Computed values

A neutral Co vacancy in Co3NiSi8 (Pm-3m) (Co-rich) was studied in r²SCAN, where its formation energy equals 2.44 eV. The phosphorus vacancy in ordered InAs0.5P0.5 (No. 122) (in the growth that favours it most) was studied in r2SCAN+rVV10 with HSE06 band edges (remark: further charges may be stable), where its formation energy with Fermi level at valence band top (charge +3) equals 1.40 eV, its formation energy with Fermi level at valence band top (charge +2) equals 1.49 eV, its formation energy with Fermi level at valence band top (charge +1) equals 1.25 eV, its formation energy with Fermi level at valence band top (charge 0) equals 2.00 eV, its formation energy with Fermi level at valence band top (charge -1) equals 2.62 eV and its formation energy with Fermi level at valence band top (charge -2) equals 4.16 eV.